Computed values

At the DFT-r2SCAN level, Mo-site Co at the commensurate tetragonal MoSi<sub>2</sub>(110)/TiN(111) heterointerface, Ti-terminated on the TiN side (substituting on the most open Mo site, one solute atom per 0.71 nm², matched at 4:9 surface cells, rotated by 0.1°, TiN strained by 0.9% and 0.6%) (remark: not checked against measurements; an idealized interface, with no sites tried inside the TiN) shows an energy of the segregated solute minus that of the solute on a substitutional site in bulk MoSi<sub>2</sub> of -1.82 eV.
According to DFT-r2SCAN, the B-for-Si substitution at the coincidence interface of Ti(0001) on tetragonal MoSi<sub>2</sub>(110) (substituting on the most open Si site, one solute atom per 0.71 nm², matched at 4:9 surface cells, rotated by 0.1°, Ti strained by 2.8% and 2.5%) (remark: not checked against measurements; an idealized interface, with no sites tried inside the Ti; a lower structure may exist; a lower, rearranged form isn't counted) has an energy of the segregated solute minus that of the solute on a substitutional site in bulk MoSi<sub>2</sub> of -0.09 eV.
According to DFT-r2SCAN, W substituting for Mo at the (211) twin boundary in C11b MoSi2 (substituting for Mo 1.6 Å from the boundary plane, one solute atom per 0.85 nm²) (remark: not checked against measurements) has an energy of the segregated solute minus that of the solute on a substitutional site in bulk MoSi<sub>2</sub> of 0.00 eV.